Simulation summary

tetragonal Mg2Ni2Zn (P4/mbm, no. 127) | r²SCAN | resistivity times mean free path along worst axis 11.1 ×10⁻¹⁶ Ω m²
monoclinic La4As2PS (P2/m, no. 10) | r2SCAN+rVV10 | resistivity times mean free path along worst axis 30.9 ×10⁻¹⁶ Ω m²